First-principles data

1. RbCl3(100) surface in P-1, film 16.5 angstroms in thickness: EV93 E_vac − E_VBM 6.62 eV
2. SnS in Cmc21, two-dimensional crystal, 3-layer slab: HISS E_vac − E_VBM 5.15 eV [expt.: SnS (Pnma): ionisation energy 4.71 eV (single crystal, 300 K, XPS)]
3. ordered Mg0.5Hg0.5Te(100) surface in Pmn21, film 6.9 angstroms in thickness: DFT-PBEsol E_vac − E_VBM 5.27 eV
4. AgGaS2(100) surface in Pmn21, film 3.9 angstroms in thickness: DFT (r2SCAN) E_vac − E_VBM 5.82 eV